DFT results

Crystal & Symmetry & Functional & Formation enthalpy [eV per atom] \\
\hline
NiAg & R-3m, rhombohedral & PBEsol & 0.27 \\